compound  space group  case  theory  remark  bulk modulus B0 [GPa]
WNi8  I4/mmm  -  r²SCAN  -  245
tetragonal Ba₂TiSnO₆  P4/mmm  at the lattice parameters of Ba₂ZrSnO₆  GGA-PBEsol  -  112
cubic Li₂Ti₃NbO₈  P4₃32  -  PET-OMat-S (machine-learned potential)  -  115
rhombohedral FeCuBi₂O₆  R3  -  PET-OMat-S (machine-learned potential)  not the ground state  105
orthorhombic Sc₂Co₂Ge₃  Cmcm  -  PET-OMat-S (machine-learned potential)  -  120
2H-LiTaSe₂  -  -  GGA-PBEsol  -  76
CdMgSeTe  Pmn21  on the lattice of HgMgSeTe  PET-OMat-S (machine-learned potential)  -  37
trigonal Ag₂Au  P3̄m1  -  GGA-PBEsol  -  137
rhombohedral Pb₂AuO₂I  R3̄m  -  GGA-PBEsol  -  55
monoclinic Sc₃Ni₄Zn₂  C2/m  -  GGA-PBEsol  -  120
Sr2TeI2  R-3m  -  rVV10  -  19
orthorhombic Zr₅In₃  Cmmm  -  GGA-PBEsol  -  101
triclinic FePdSe₄  P1̄  -  PET-OMat-S (machine-learned potential)  -  96
rhombohedral ScCo₂TaO₆  R3  -  PET-OMat-S (machine-learned potential)  -  169
KAg2TlSe2  P-3m1  -  GGA-PBEsol  -  36
cubic CoPTe  P2₁3  -  GGA-PBEsol  -  142
orthorhombic AlVO₄  Cmcm  -  r²SCAN  -  121
monoclinic Zn₈SeS₃Te₄  C2  -  PET-OMat-S (machine-learned potential)  -  52
orthorhombic GaAl₄PAs₄  Imm2  -  GGA-PBEsol  -  75
cubic Na₃CaYSe₄  P4̄3m  -  PET-OMat-S (machine-learned potential)  -  34
tetragonal Mg₄CoSTe₄  I4̄  -  PET-OMat-S (machine-learned potential)  -  40
tetragonal Mn₅Ga₂Sn  I4̄m2  -  PET-OMat-S (machine-learned potential)  not the ground state  82
LaCoSiP  P4/nmm  -  HSE  -  96
trigonal SnMn₂F₆  P3̄1m  -  MACE-MPA-0 (machine-learned potential)  -  64
triclinic C₁₄H₂₀MnN₂O₁₀  P1̄  -  HSE06+D3(BJ)  -  17
monoclinic Ce₂MnIr₂  C2/m  -  PET-OMat-S (machine-learned potential)  -  101
AlB2-type NbB₂  P6/mmm  -  optB88-vdW  -  283
tetragonal Ta₂Co  I4/mcm  -  SevenNet-0 (machine-learned potential)  -  233
tetragonal CaNi₂AlIn  I4̄m2  -  MACE-MPA-0 (machine-learned potential)  -  69
Ca2CuGa3Al4  P-4m2  -  GGA-PBEsol  -  68
MgIn2SnN4  I-42m  on the lattice of MgIn2GeN4  PET-OMat-S (machine-learned potential)  -  169
orthorhombic HgBe₃S₃Se  Pmm2  -  PET-OMat-S (machine-learned potential)  -  75